Computed values

[DFT (r2SCAN)] CuPt-ordered Ga0.5Al0.5As [No. 160]: energy relative to the P-4m2 structure = -1.18 meV/atom